At the r2SCAN meta-GGA level, orthorhombic Ni₂SiP [Pbca] shows a formation energy of -0.46 eV/atom. According to r2SCAN meta-GGA, tetragonal Nb₂W₃(118) surface [I4/mmm] has a work function of 3.92 eV. According to r2SCAN meta-GGA, hexagonal Zr₅In₃ [P6₃/mcm] has a bulk modulus of 99 GPa. According to r²SCAN+rVV10, SbTeSe4 [P-1] has a bulk modulus of 29 GPa.